Simulation summary

crystal  case  method  remark  E<sub>seg</sub> vs. substitutional solute in bulk Mo (E<sub>seg</sub> < 0: segregation favored) [eV]
Sc at the bcc Mo Σ11 (332)[1-10] symmetric tilt boundary  solute at the Mo site with the most free volume, 1 atom per 0.93 nm²  DFT (r2SCAN)  this method missed its lab check  -0.55